Simulation summary

Within PBEsol ΔSCF on r2SCAN+rVV10 geometries, a surface Ga atom (bonded to 4 O, and to Cl of the adsorbate; 2.0 Å below the adsorbate-free surface's top heavy atom) beside intact adsorbed AlCl3 on non-crystalline InGaZnO4 carrying 6.9 OH per nm² of surface (coverage 0.86 per nm²) (remark: its lab check passed, but had no case like this; one small patch, and a learned potential made the glass; the surface is metastable, as it has a lower form; its calibration, in a metal, may not carry over; a bond of the surface opens) is found to have a BE(Ga 2p3/2) relative to E_vac of the surface prior to adsorption (single-line experimental calibration) of 1122.46 eV.